4H-carborundum, hydrogen interstitial next to substitutional vanadium on the silicon site, 4H polytype, charge -1, spin 1/2, on the hexagonal site of Si, about Cs symmetry, nucleus: Si with 4 C at 1.85 to 1.89 Å, 3.09 Å from the atom with the most spin, mean of 2 alike
functional: DFT-HSE06
remark: a mean over unlike nuclei or directions; the isotropic part lacks core polarization
principal ²⁹Si hyperfine value (smallest in size): -14.7 MHz
principal ²⁹Si hyperfine value (middle in size): -15.3 MHz
principal ²⁹Si hyperfine value (largest in size): -18.4 MHz

transition state for the gas-phase ligand-exchange reaction MoOCl4 + GeH4 → MoH(O)Cl3 + GeH3Cl, via the spin-singlet route
functional: ωB97X-D3(BJ)
Mo-Cl distance (breaking bond): 2.57 Å
Mo-Cl Mayer bond order (breaking bond): 0.63
Ge-H distance (breaking bond): 1.74 Å
Ge-H Mayer bond order (breaking bond): 0.35
Mo-H distance (forming bond): 1.77 Å
Mo-H Mayer bond order (forming bond): 0.53

reaction SiH3CH3* → CH3* + SiH3* on Si-terminated MnP-type RhSi(011) (axes b < a < c) precovered with 8.8 CH3 per nm², surface cell area 1.58 nm²
functional: harmonic transition-state theory on r2SCAN+rVV10//rev-vdW-DF2
remark: the same calculation in rev-vdW-DF2 missed its lab check on clean surfaces' barriers; the layer has a lower arrangement that the search missed; counts from the reactant's rearranged layer; the top may be too high, as its layer is in a higher form than the reactant's; the search may have missed a lower arrangement of the layer; only an estimate, as no saddle converged
log10 of the reaction probability per collision from the gas (300 °C, if the layer doesn't block it): -32.6

the aqueous cleavage of the Ge-Ge bond of Ge(OH)3-GeH3 (a cluster model of germanium) by HF2⁻ with NH4⁺, 3 further explicit waters, etchant at 1 mol/L, its parts already together, associative path
functional: r2SCAN-D4/SMD//B3LYP-D4
remark: this method missed its lab check; the change with temperature is unreliable; ωB97M-V's barriers for Ge and SiGe are far above those from measured etch rates
log10 of the Eyring rate per bond in s⁻¹ (80 °C, 1 mol/L of preassociated etchant): -9.4

initially bare rutile TiO2(110), after replacing 2.6 O per nm² by S, reaction O(surface) + H2S(g) → S(surface) + H2O(g), 1.15 nm² cell
functional: rev-vdW-DF2//r2SCAN+rVV10
remark: not checked against measurements; sensitive to the slab's thickness
mean reaction energy (from zero up to this coverage): 0.61 eV
mean reaction energy (from 1.7 per nm² up to this coverage): 0.49 eV

the second intermediate in the aqueous cleavage of the Sn-O bond of Sn(CH3)(OH)2-OSn(OH)2CH3 (a cluster model of a tin-oxo resist) by HF2⁻, 3 further explicit waters, etchant at 1 mol/L, a path on which the metal first binds the new group; at this point: with the bond whole and a new group other than water on the metal
functional: B3LYP-D4/C-PCM
Sn-O distance (bond to the leaving group): 2.214 Å

tetragonal hafnium orthosilicate (I4_1/amd), substitutional titanium on the hafnium site next to substitutional phosphorus on the silicon site (TiHf–PSi), ground-state structure at each charge state q
functional: DFT-r2SCAN
remark: not checked against measurements
lowest principal value of the elastic dipole (positive if it expands the crystal) (charge +1, Fermi level at the valence band top): -12.2 eV
middle principal value of the elastic dipole (positive if it expands the crystal) (charge +1, Fermi level at the valence band top): -12.1 eV
highest principal value of the elastic dipole (positive if it expands the crystal) (charge +1, Fermi level at the valence band top): -11.7 eV

Ge dangling bond backed by two O and one Ge near the GeO2/Ge(001) interface (model 2), 1.1 Å into the amorphous GeO2 from interface 1, total charge 0, reaction: Ge-H → H in one of that atom's back bonds
functional: DFT-HSE06
remark: one path at one site in one model; the bonds that change differ from those named; not checked against measurements
forward barrier: 1.82 eV
reverse barrier: 1.04 eV
reaction energy (final less initial state): 0.79 eV

hexagonal La2O3 (P-3m1), Ge on La's site, net spin 0 μB at charge +1 and 1 μB at charge 0
functional: DFT-r2SCAN
remark: one charge is never the lowest (negative U); the host also self-traps holes; from an extrapolated curve; such barriers missed their lab check, and real ones can be far lower
Marcus capture barrier (hole capture at charge 0): 0.36 eV

penetration of atomic hydrogen into the aluminum-terminated (110) surface of Al3Ti, 1.4 hydrogen atoms nm⁻², shallow (≤ 2.15 Å) to deeper (2.15–5 Å) subsurface site, each the most stable in its range, no quantum tunneling
functional: r2SCAN+rVV10 + harmonic transition-state theory on rescaled rev-vdW-DF2 geometries and vibrations
remark: not checked against measurements
log10 of the rate constant in s⁻¹ (200 °C): 10.7
log10 of the rate constant in s⁻¹ (300 °C): 11.1
log10 of the rate constant in s⁻¹ (400 °C): 11.4

polar o-Hf0.5Zr0.5O2 with 12.5% of the cations replaced by Ti, (111) film, ε_xx = ε_yy = +2%, single SQS cell (Hf14Zr14Ti4O64), lowest unconstrained switching pathway found, 32 f.u. switched
functional: r2SCAN+rVV10
volume per cation site (at the transition state): 33.76 Å³
calculated band gap (at the transition state): 3.6 eV

amorphous In-Zn mixed oxide with a molar In-to-Zn ratio of 2:1, O atom (of those within 4 Å) whose 1s level changes most at an O vacancy (charge +2)
functional: HSE06 ΔSCF on r2SCAN geometries
remark: not checked against measurements; a learned potential made the glass; without the cell's charged background, about 0.2 eV higher per unit of positive charge; some sites aren't minima in HSE06; some sites include a lasting rearrangement of the glass
core-level O 1s binding-energy shift (relative to its element's mean in the defect-free film, mean over the 9 sites where it's bonded to 3 In and 1 Zn): 0.34 eV
core-level O 1s binding-energy shift (relative to its element's mean in the defect-free film, mean over the 12 sites where it's bonded to 4 In): 0.39 eV

wurtzite BeO (P63mc), B on Be's site, charge -3
functional: DFT-r2SCAN
Bader charge of Be (one atom 2.4 Å from the defect's centre): 1.72 e
Bader charge of O (one atom 2.4 Å from the defect's centre): -1.68 e
Bader charge of Be (mean over 2 atoms 2.5 Å from the defect's centre): 1.70 e
Bader charge of Be (one atom 2.6 Å from the defect's centre): 1.71 e
Bader charge of O (one atom 2.7 Å from the defect's centre): -1.74 e
Bader charge of O (one atom 2.8 Å from the defect's centre): -1.73 e

zircon-type ZrSiO4, substitutional phosphorus on the silicon site next to substitutional nitrogen on the oxygen site (PSi–NO), charge -2, Cs symmetry, local vibrational mode: the 3rd highest of 3, in a phonon gap
functional: DFT-r2SCAN
share of the mode's kinetic energy (on an O 2.56 Å from the defect's N): 0.45
share of the mode's kinetic energy (on the defect's N): 0.31
share of the mode's kinetic energy (on the defect's P): 0.04
angle of the motion from the c axis (for the defect's N): 88 degrees

B-niobia, substitutional cobalt on the niobium site (CoNb)
functional: r2SCAN with HSE06 band edges
remark: less sure for a partly filled d or f shell; a charge may not be stable; the host's gap is unsure; this method missed its lab check
transition level above valence band (0/-1): 1.70 eV
transition level below conduction band (0/-1): 2.36 eV
transition level above valence band (-1/-2): 1.77 eV
transition level below conduction band (-1/-2): 2.29 eV

gaseous Ti(OtBu)2, name: bis(tert-butoxo)titanium
functional: binary-encounter-Bethe (BEB) theory on G0W0 levels//ωB97X-D3(BJ)
remark: not checked against measurements
total electron-impact ionization cross section at 50 eV: 29.8 Å²
total electron-impact ionization cross section at 70 eV: 31.7 Å²
total electron-impact ionization cross section at 100 eV: 31.0 Å²
total electron-impact ionization cross section at 200 eV: 24.8 Å²
total electron-impact ionization cross section at 500 eV: 14.7 Å²
total electron-impact ionization cross section at 1000 eV: 8.93 Å²

Gd-doped polar orthorhombic Hf0.5Zr0.5O2 (Pca2₁) with Gd on 12.5% of cation sites and charge-compensating vacancies on 3.12% of O sites, (001) film, 0% biaxial strain, Hf14Zr14Gd4O62 SQS cell, homogeneous polarization switching via the tetragonal phase
functional: r2SCAN+rVV10
remark: not checked against measurements; the tetragonal structure is distorted; the reversed state isn't stable
barrier to reach the tetragonal phase: 25.6 meV per formula unit

α-Al2O3(0001) (hydroxylated, bridging OH: 15.3 nm⁻²), band of the O-H stretch of hydrogen-bonded OH bonded to two Al (one mode per cell) at the reacting site after the step O-H* + Ru(EtCp)2 → O-Ru(EtCp)* + EtCpH, cell area 1.4 nm²
functional: r2SCAN+rVV10
remark: such values missed their lab check in r2SCAN+rVV10; the product may have lower forms; rough for a hydrogen-bonded group
anharmonic wavenumber (Morse estimate): 3544 cm-1

CoSi2(111) with an Si-Co-Si surface trilayer, originally bare, with an adsorbed O density of 16.4 atoms nm⁻², reaction H2O(g) → O(surface) + H2(g), 1.10 nm² surface cell
functional: RPBE//r2SCAN+rVV10
remark: not checked against measurements; a rebuilt layer, which a real surface needn't reach; the slab may be too thin
mean reaction energy (from zero up to this coverage): -1.22 eV

amorphous In-Zn oxide (In:Zn = 1:5), O atom (bonded to 4 Zn; 2.85 Å from the defect) at an O vacancy holding two H (charge 0; as two H on metals; the missing O was bonded to 2 In and 2 Zn; nearest metals Zn at 1.9 Å, In at 2.2 Å, In at 2.5 Å, Zn at 2.7 Å and Zn at 3.6 Å)
functional: DFT-r2SCAN
remark: not checked against measurements; a learned potential made the glass; with the core hole its sign may differ
initial-state O 1s binding-energy shift (relative to its element's mean in the defect-free film): -0.30 eV
initial-state O 1s binding-energy shift (relative to the same atom without the defect): -0.46 eV

amorphous multicomponent oxide with In, Ga and Zn cations in a mole ratio of 3:2:1, Ga atom (bonded to 4 O at 1.81 to 1.86 Å), defect-free, melt-quenched sample 6
functional: HSE06 on r2SCAN geometries
remark: such values missed their lab check; a learned potential made the glass
quadrupole coupling C_Q of ⁷¹Ga: 14.5 MHz

cubic trinickel silicide (Pm-3m), P at a vacancy trap on the Ni sublattice
functional: PBEsol on rescaled r2SCAN geometries
remark: not checked against measurements; the small cell strains the interstitial, raising its energy
log10 of the vacancies per host atom needed to trap half of the P (100 °C): -58.6
log10 of the vacancies per host atom needed to trap half of the P (400 °C): -32.7
log10 of the vacancies per host atom needed to trap half of the P (800 °C): -20.7

a-Si3N4 with 4.3 NH2/nm² and 4.3 NH/nm², C atom (in C11H20O2; bonded to 3 H and C; one of 6 alike) of reacted 2,2,6,6-tetramethyl-3,5-heptanedione (enol) (inserted into a surface Si-N bond), θ = 0.43 nm⁻²
functional: r2SCAN ΔSCF on r2SCAN+rVV10 geometries
remark: its lab check passed, but had no case like this; one small patch, and a learned potential made the glass; the surface is metastable, as it has a lower form; other products may be lower
core-level C 1s binding energy (from the vacuum level of the adsorbate-free surface, calibrated to one measured line): 288.62 eV

amorphous In2O3, In atom (bonded to 7 O at 2.10 to 2.38 Å), defect-free, quenched sample 6
functional: DFT-r2SCAN
remark: such values missed their lab check, which had only other elements; a learned potential made the glass
quadrupole coupling C_Q of ¹¹⁵In: 158 MHz
field-gradient asymmetry η: 0.47

amorphous In-Zn mixed oxide with a molar In-to-Zn ratio of 1:3, Zn atom (bonded to 5 O; to 4 O without the defect; 3.69 Å from the defect) at an O vacancy (charge 0; the missing O was bonded to 1 In and 3 Zn; nearest metals Zn at 1.5 Å, Zn at 1.5 Å, In at 2.1 Å, Zn at 2.5 Å and Zn at 3.0 Å)
functional: LAK on r2SCAN geometries
remark: such values missed their lab check; a learned potential made the glass; it may ionize in a larger cell
quadrupole coupling C_Q of ⁶⁷Zn: -17.7 MHz

H interstitial in amorphous Ga-Zn-O (Ga:Zn = 1:5), sample #2, 150 atoms
functional: HSE06 (relaxed in HSE06)
remark: a learned potential made the glass; not checked against measurements; the RPA puts such levels lower in energy
transition level below conduction band (+1/-1, between each charge's most stable site, counting only the hydride at -1): -0.51 eV
transition level below conduction band (+1/-1, between each charge's most stable site): -0.51 eV

hexagonal tantalum disilicide (P6_222), substitutional rhenium on the tantalum site (ReTa)
functional: RPBE on r2SCAN geometries
remark: not checked against measurements
solution energy (against bulk Re and bulk Ta): 0.82 eV

missing C atom near the SiO2/4H-SiC(11-20) interface, 0.7 Å into the 4H-SiC from interface 1, at a site bonded to 4 Si, Fermi level at the VBM of 4H-SiC, against graphite
functional: DFT-r2SCAN
remark: one site in one model; the defect moves or rebonds away from this site; includes a wider rearrangement of the stack; not checked against measurements
formation energy (charge 0): 2.24 eV

O interstitial in amorphous Ga-Zn-O (Ga:Zn = 2:1)
functional: HSE06 (relaxed in HSE06)
remark: a learned potential made the glass; not checked against measurements; it may sooner change its charge at most sites; a lower hop is often missed
standard deviation over sites of the lowest single-hop barrier (charge 0, the O-O bond passes to another pair of O): 0.24 eV

wurtzite aluminium nitride (P6_3mc), nitrogen vacancy next to substitutional boron on the aluminum site (VN–BAl), total magnetic moment 0 μB for q = +3 and 1 μB for q = +2
functional: HISS + one-dimensional multiphonon theory with HSE06 coupling
remark: the repulsion is overstated; such values missed their lab check badly, and real capture can be far faster
direct multiphonon capture cross-section at 300 K (hole capture at charge +2): 5.2e-22 cm²

bare (110)-oriented Mo, band of the antisymmetric deformation of CH3 bonded to Al (mixed with the antisymmetric deformation of CH3 bonded to Al and Mo; 2 modes per cell) at the reacting site after the step AlMe3 → AlMe2* + Me*, cell area 1.1 nm²
functional: r2SCAN+rVV10
remark: such values missed their lab check in r2SCAN+rVV10; the product may have lower forms
harmonic wavenumber of the band's lowest mode: 1427 cm-1
harmonic wavenumber of the band's highest mode: 1433 cm-1

the gas-phase protolysis BCl(OH)2 + H2O → B(OH)3 + HCl
functional: transition-state theory with Eckart tunneling on PBE0-D3(BJ)//ωB97X-D3(BJ)
remark: the same calculation in ωB97M-V missed its lab check on rates
log10 of the rate constant in cm³ molecule⁻¹ s⁻¹ (100 °C, high-pressure limit): -19.6
log10 of the rate constant in cm³ molecule⁻¹ s⁻¹ (200 °C, high-pressure limit): -18.2
log10 of the rate constant in cm³ molecule⁻¹ s⁻¹ (300 °C, high-pressure limit): -17.3
log10 of the rate constant in cm³ molecule⁻¹ s⁻¹ (400 °C, high-pressure limit): -16.6